Simulation summary

- NPW [P3m1]: DFT (PBEsol) density 10.43 g/cm³, mean distance to the nearest neighbour 1.837 Å, mean distance from N to its nearest neighbour 1.682 Å, mean distance from P to its nearest neighbour 1.682 Å
- GeSn2Si3N8 [Pm]: DFT (PBEsol) mean electron effective mass 0.33 electron masses
- PbCdSSe [P3m1]: rVV10 hole mass (harmonic mean over directions) 0.495 m_e
- HfO₄Sn [Cmmm]: DFT-LDA calculated smallest direct gap 2.260 eV